DFT results

NaCu3Ni4O12 (Im-3), double counting: fixed, bands: r2scan, kelvin: 600
functional: r2SCAN+DMFT at 600 K with a fixed double counting
relative DMFT spectral weight of the magnetic ions at the poorer gap edge (taken as 0 for no gap or a gap set by a wide band): 0.00 %